Ba2La(CO3)3F (P21/m) was studied in DD-r2SCANH with spin-orbit coupling, where its DD-r²SCANH direct–fundamental gap difference E$_g$,dir − E$_g$ equals 0.21 eV.
The (001) surface plane of LiNi$_4$Cu$_7$ (P4mm) was studied in RPBE, where its RPBE E$_{ad}$(CO) equals -0.78 eV, its RPBE E$_{ad}$(COOH) equals -1.03 eV and its E$_{ads}$(CO) − E$_{ads}$(COOH) (RPBE) equals 0.25 eV.
Within G0W0 with spin-orbit coupling, defect chalcopyrite zinc aluminum selenide is found to have a calculated band gap E$_g$ of 3.85 eV. Measurements on it find a band gap of 3.5 eV (single crystal, 298 K).
The (21$\bar{3}$0) surface plane of Mg$_8$ZnN$_6$ (P6$_3$/mcm) was studied in DFT-r2SCAN, where its surface energy σ equals 1.53 J/m^2.
Within DFT-r2SCAN, SmCu2Si2 (I4/mmm) is found to have a crystallographic density D$_x$ of 6.92 g/cm^3, a decomposition energy (negative if stable) of -88 meV atom⁻¹ and a Fermi-level density of states of 0.24 per eV per atom.
Ti6O2N (P-31m) was studied in DFT-r2SCAN, where its degree of elongation of the equilibrium particle shape equals 1.04, its flatness of the Wulff polyhedron equals 1, its fraction of the Wulff shape covered by the predominant {hkl} family equals 41 %, its mean specific surface energy of the Wulff polyhedron equals 2.04 J/m^2, its E$_f$ of a 5 nm nanoparticle equals -1.593 eV atom⁻¹ and its sphericity (Wulff construction) equals 0.95.
Within r2SCAN+rVV10, RbAsH$_2$ (Pmmn) is found to have a crystallographic density D$_x$ of 2.86 g/cm^3, a decomposition energy (negative if stable) of 6 meV atom⁻¹ and an atomisation energy per atom of 2.44 eV atom⁻¹.
Within G0W0 from r2SCAN, BSe (R-3m) (start: r²SCAN) is found to have a minimum direct G0W0 band gap (r2SCAN starting point) of 4.39 eV and an energy difference between the lowest direct and fundamental quasiparticle gaps (G₀W₀, r²SCAN starting point) of 1.22 eV.
Within r2SCAN+rVV10, Sc5Sb4Se (Immm) is found to have a magnetization M of 0.00 μ_B/atom.
Within DFT-r2SCAN, Mn5Ni (Amm2) is found to have a largest site-resolved magnetic moment of 3.63 Bohr magnetons, a saturation magnetisation μ_0M_s of 0.00 T and an absolute DOS spin polarization at E$_F$ of 0.00 %.
YRhO$_3$ (Pnma) was studied in r2SCAN+rVV10, where its modulus of rigidity equals 79 GPa and its Young's modulus (Y) equals 211 GPa.
Within the study of a defect in HSE06 (in r2SCAN's lattice), tungsten substituting for tantalum in trirutile magnesium tantalate is found to have an E$_A$ − E$_{VBM}$ of the defect (HSE06) of 3.58 eV, a HSE06 depth of the defect's deepest level from the nearer band edge of 1.33 eV and an E$_C$ − E$_D$ of the dopant (HSE06) of 1.33 eV.